NpSeO5 (space group P21/m); rVV10; net magnetization 0.1 Bohr magnetons per atom
Co3Pd (space group I4/mmm); GGA-PBEsol; net magnetization 1.4 Bohr magnetons per atom